Simulation summary

second transition state in the aqueous cleavage of the B-O bond of B(OH)2-OSi(OH)3 (a cluster model of borosilicate glass) by F⁻, 2 further explicit waters, etchant at 1 mol/L, associative path; at this point: B-O breaks
functional: ωB97M-V/SMD//B3LYP-D4
B–O(leaving group) Wiberg bond index: 0.14
IAO partial charge of the central B: 1.00 e
leaving-oxygen IAO charge: -1.09 e